Simulation summary

yttrium gallium carbide Y3GaC in Imma, #74; r²SCAN; interband ε2 (3 eV) 16; interband ε2 (5 eV) 7.0
TaNb2Mn intermetallic in I4/mmm, #139; r²SCAN; interband ε2 (0.5 eV) 44; interband ε2 (0.75 eV) 45; interband ε2 (1 eV) 36; interband ε2 (1.25 eV) 39; interband ε2 (1.5 eV) 33; interband ε2 (2 eV) 26
Ca2Cu5Si3 in Ibam; r²SCAN; interband ε2 (0.5 eV) 133; interband ε2 (0.75 eV) 65; interband ε2 (1 eV) 39; interband ε2 (1.25 eV) 23; interband ε2 (1.5 eV) 17; interband ε2 (2 eV) 11
Sr2Ag6P5 in I4/mmm; r²SCAN; interband ε2 (0.5 eV) 13; interband ε2 (0.75 eV) 6.5; interband ε2 (1 eV) 8.2; interband ε2 (1.25 eV) 12; interband ε2 (1.5 eV) 11; interband ε2 (2 eV) 8.3
Ti4NiRu in P4/mmm; r²SCAN; interband ε2 (0.5 eV) 78; interband ε2 (0.75 eV) 47; interband ε2 (1 eV) 30; interband ε2 (1.25 eV) 30; interband ε2 (1.5 eV) 28; interband ε2 (2 eV) 28
Pd2PtAu9 intermetallic in P4/mmm, #123; r²SCAN; interband ε2 (0.5 eV) 6.1; interband ε2 (0.75 eV) 5.3; interband ε2 (1 eV) 15; interband ε2 (1.25 eV) 20; interband ε2 (1.5 eV) 19; interband ε2 (2 eV) 13
Ta3W intermetallic in Pm-3n, #223; r²SCAN; interband ε2 (3 eV) 20; interband ε2 (5 eV) 9.4
SmPtP in P-6m2; r²SCAN; interband ε2 (3 eV) 9.4; interband ε2 (5 eV) 10
iron cobalt nickel nitride FeCo2NiN in P4/mmm, #123; r²SCAN; interband ε2 (0.5 eV) 38; interband ε2 (0.75 eV) 36; interband ε2 (1 eV) 43; interband ε2 (1.25 eV) 35; interband ε2 (1.5 eV) 21; interband ε2 (2 eV) 18
strontium tantalum niobium oxide SrTa2Nb2O6 in P4/mmm, #123; r²SCAN; interband ε2 (3 eV) 7.4; interband ε2 (5 eV) 4.2
SrCu2Zn2 intermetallic in I4/mmm, #139; r²SCAN; interband ε2 (0.5 eV) 48; interband ε2 (0.75 eV) 44; interband ε2 (1 eV) 39; interband ε2 (1.25 eV) 29; interband ε2 (1.5 eV) 22; interband ε2 (2 eV) 11
titanium iron germanide TiFeGe in I4/mmm, #139; r²SCAN; interband ε2 (0.5 eV) 43; interband ε2 (0.75 eV) 39; interband ε2 (1 eV) 33; interband ε2 (1.25 eV) 29; interband ε2 (1.5 eV) 23; interband ε2 (2 eV) 20
CrMnFeGa intermetallic in F-43m, #216; r²SCAN; interband ε2 (0.5 eV) 38; interband ε2 (0.75 eV) 45; interband ε2 (1 eV) 29; interband ε2 (1.25 eV) 12; interband ε2 (1.5 eV) 10; interband ε2 (2 eV) 16
La2PdAu in Pmc21; r²SCAN; interband ε2 (0.5 eV) 58; interband ε2 (0.75 eV) 46; interband ε2 (1 eV) 40; interband ε2 (1.25 eV) 30; interband ε2 (1.5 eV) 20; interband ε2 (2 eV) 15
RhSb in Pnma; r²SCAN; interband ε2 (3 eV) 14; interband ε2 (5 eV) 14
magnesium cobalt silicide MgCoSi2 in Cmcm, #63; r²SCAN; interband ε2 (0.5 eV) 20; interband ε2 (0.75 eV) 12; interband ε2 (1 eV) 13; interband ε2 (1.25 eV) 10; interband ε2 (1.5 eV) 11; interband ε2 (2 eV) 18